ZnAu4Ba2Ge3 [P-4m2, #115]; PET-OMat-S (machine-learned potential); formation energy: -0.5 eV/atom
NaPoSe2 [I41/amd], neutral Se-on-Na antisite, 32-atom cell, from the pure elements; r²SCAN+D3(BJ) (remark: doubtful); formation enthalpy: 4.1 eV
MgGa2Se4 (magnesium gallium selenide) [P-42m, #111]; r2SCAN; incompressibility: 44 GPa
TaHfSSe3 [P3m1, #156], neutral Ta(i) center, relative to the pure elements, supercell of 24 atoms; rVV10; formation enthalpy: 0.6 eV
(100) FeSc5 surface [C2/m, #12], slab thickness = 15.3 Å; r2SCAN; density of electronic states g(E) within roughly 0.2 eV on either side of the Fermi level: 1.120 states/eV per atom
RbSrCl3 [Pnma], (001) surface, 11.4 Å film; HISS; CBM depth below vacuum: 1.7 eV
Pt6Y2P [C2/m, #12]; PET-MAD-S 1.6 (machine-learned potential); incompressibility: 164 GPa
(110) ordered W0.5Mo0.5GeSi surface [P4/mmm, #123], slab thickness = 4.6 Å; HSE06; work function Φ: 4.5 eV